First-principles data

According to AM05, the point defect Te_Sb in Ca2RaSb2 in P-3m1 (sublattice concentration 1/12) (remark: doubtful: it includes the strain energy of another functional's geometry) has a substitution energy of -0.49 eV.